r2SCAN gives Mg substituting for Ru in hcp Ru (P63/mmc) (1 in 36) a ΔE_sub of 0.7 eV.

PBEsol gives a magnesium-for-cobalt substitution (Mg_Co) in tetragonal Co₂ZrSi₂ (I4/mmm) (sublattice concentration 1/10) a ΔE_sub of 2.4 eV.

r2SCAN predicts that a germanium-for-aluminum substitution (Ge_Al) (14-fold site) in orthorhombic IrCuAl₂ (Cmme) (sublattice concentration 1/24) has a ΔE_sub of 2.1 eV.

r2SCAN+SOC gives an yttrium-for-scandium substitution (Y_Sc) (site 1 of 3) in rhombohedral Sc₃In₃AlN₇ (R3m) (sublattice concentration 1/9) a ΔE_sub of 0.8 eV.

SevenNet-l3i5 (machine-learned potential) predicts that Cs substituting for Ba (next to 6 Ba, 3 Pt and 4 Si) in Ba2PtSi (Amm2) (1 in 16) (remark: doubtful: it relaxed to a cell whose proportions differ from the given one's by over 8%) has a ΔE_sub of 1.0 eV.

vdW-DF-cx gives a rhodium-for-tellurium substitution (Rh_Te) in trigonal InSiTe₃ (P3̄1m) (sublattice concentration 1/18) (remark: doubtful: it includes the strain energy of another functional's geometry) a ΔE_sub of 1.9 eV.

r2SCAN gives substitutional palladium (Pd_Ag) in 2H-silver (sublattice concentration 1/36) (remark: doubtful) a ΔE_sub of -0.2 eV.

PBEsol predicts that a tin-for-aluminum substitution (Sn_Al) (7-fold site) in rhombohedral Mg₃Ag₂Al₇ (R3̄m) (sublattice concentration 1/28) has a ΔE_sub of 0.4 eV.